Calculated properties

Compound	System	Theory	Remark	Result
hydrogen-terminated silicon (110) with one Si-H bond per top-layer atom	etch step (*Si)(*SiH)2SiH + H2O(g) + H2O(g) → (*Si)(*SiH)SiH(OH) + *SiH2 + H2O(g) (H2O breaking the Si-Si chain bond, with a second H2O as the proton's relay), computational cell spanning 1.25 nm² in the surface plane	transition-state theory on HSE06-D3(BJ)//r2SCAN+rVV10	r2SCAN+rVV10 missed its lab check on barriers; a lower path may exist	log₁₀ of the surface reaction rate constant k (s⁻¹) from the adsorbed state at 25 °C -21.9; log₁₀ of the surface reaction rate constant k (s⁻¹) from the adsorbed state at 250 °C -8.8; log₁₀ of the surface reaction rate constant k (s⁻¹) from the adsorbed state at 600 °C -1.9
non-crystalline SiO$_{2}$ with 4.1 surface OH per nm²	reaction O-SiHMe(OEt)* + H2O → O-SiHMe(OH)* + EtOH (co-reactant's ligand exchange; following O-H* + SiHMe(OEt)2 → O-SiHMe(OEt)* + EtOH; the grafted Si is bonded to one O of the surface), cell cross-section 1.45 nm² parallel to the surface	transition-state theory on ωB97M-V//r2SCAN+rVV10	r2SCAN+rVV10 missed its lab check on barriers; one patch of a glass that a learned potential made	log10 k (s⁻¹) for barrier crossing from the adsorbed state, 300 °C 2.6; log10 k (s⁻¹) for barrier crossing from the adsorbed state, 400 °C 3.9
clean Si(001)-(2×1) with one Ge atom in the nearest equivalent top-layer site not bonded to the reaction site	reaction SiH2Cl2(g) → SiHCl2* + H* (dissociative adsorption) at the two atoms of one dimer (bare Si and bare Si), cell cross-section 2.36 nm² parallel to the surface	transition-state theory on rev-vdW-DF2//r2SCAN+rVV10	r2SCAN+rVV10 missed its lab check on barriers	log10 k (s⁻¹) for barrier crossing from the adsorbed state, 800 °C 10.4; log10 k (s⁻¹) for barrier crossing from the adsorbed state, 1000 °C 10.7